Calculated properties

[MACE-MPA-0+D3(BJ) (machine-learned potential)] MoW₃S₈ [Cm, #8], ultrathin sheet, 2-layer slab: cleavage energy = 0.49 J/m²
[PBE+D3] monoclinic GaTe, ultrathin sheet, 2-layer slab (remark: doubtful: it includes the strain energy of another functional's geometry): cleavage energy = 0.48 J/m²
[PET-OMat-S+D3(BJ) (machine-learned potential)] Janus SnSSe, ultrathin sheet, 1-layer slab: cleavage energy = 0.34 J/m²
[PBE+D3(BJ)] ZrHf₃Se₈ [P3̄m1, #164], ultrathin sheet, 1-layer slab: cleavage energy = 0.43 J/m²
[r²SCAN+D3(BJ)] 2H-TaS₂, ultrathin sheet, 4-layer slab: cleavage energy = 0.47 J/m²
[PBE+D3(BJ)] Mo₃TiTe₈ [Pm, #6], ultrathin sheet, 1-layer slab: cleavage energy = 0.70 J/m²
[MACE-MPA-0+D3(BJ) (machine-learned potential)] MoSTe [Cm, #8], ultrathin sheet, 1-layer slab: cleavage energy = 0.52 J/m²
[MACE-MPA-0+D3(BJ) (machine-learned potential)] BiSbTe₃ [R3m, #160], ultrathin sheet, 2-layer slab: cleavage energy = 0.50 J/m²